DFT results

r2SCAN meta-GGA predicts that monoclinic Cu₂La₂Pt (C2/m, monoclinic) has a colour CIELAB (L*) of 74, a colour CIELAB (a*) of 7, a colour CIELAB (b*) of 6 and a colour CIELAB (C*) of 9. r2SCAN meta-GGA predicts that trigonal BiGaO₆Sb (P3̄1c, trigonal) has a nearest neighbours (Ga–O) of 1.98 Å, a nearest neighbours (Sb–O) of 1.98 Å and a nearest neighbours (Bi–O) of 2.27 Å.